We ran r²SCAN+rVV10 shifted to the HSE06 gap on PdGeTe3 (C2/m) and found that its long-wavelength refractive index is 3.72, its clamped-ion dielectric permittivity ε(∞) is 13.8, its real part of the complex refractive index at 589 nm is 4.38, its birefringence in the long-wavelength limit is 0.390, its optical birefringence at 589 nm is 1.961 and its photon energy hν at the 1 per micron onset of direct absorption is 1.07 eV.
We ran r²SCAN+U on the sodium calcium plutonium chloride NaCaPuCl6 (P-31c) and found that its magnitude of the Ca quadrupole coupling constant is 0.717 MHz, its highest Ca NQR frequency is 0.154 MHz, its zz component of the Cl electric-field-gradient tensor in its principal axis system is -4.56 ×10²¹ V/m², its EFG asymmetry parameter η at the Cl site is 0.45, its magnitude of the Cl quadrupole coupling constant is 9.02 MHz and its highest Cl NQR frequency is 4.66 MHz.